Computed values

compound	case	method	remark	¹⁷O QCC (C_Q) [MHz]
amorphous InGaZnO₄ (a-InGaZnO₄)	O atom (bonded to 1 In and 3 Zn; 2.86 Å from the defect) at an O vacancy (charge +2; the missing O was bonded to 1 Ga and 2 Zn; nearest metals Zn at 1.9 Å, Ga at 2.1 Å, Zn at 2.6 Å, Zn at 2.8 Å and Zn at 3.3 Å)	HSE06 on r2SCAN geometries	such values missed their lab check; a learned potential made the glass; the sign means little, as η is near 1	2.11